First-principles data

PBE+D3(BJ) run on CdMgSe2 (11-20) (R3m), t_film = 8.6 Å finished: electron affinity = 4.00 eV
optB88-vdW run on Pt4Se5Te3 (P3m1), Bi incorporated on the Te sublattice (site 1 of 3), 1 out of 9 (remark: doubtful: it includes the strain energy of another functional's geometry) finished: substitution energy = 0.14 eV
DFT (PBE) run on Li2ZrN2 (P-3m1), (10-11) surface, 10.0 Å film (remark: doubtful: it includes the strain energy of another functional's geometry) finished: surface energy = 2.12 J/m²
PW91 run on VF4, nanosheet finished: electron affinity = 6.79 eV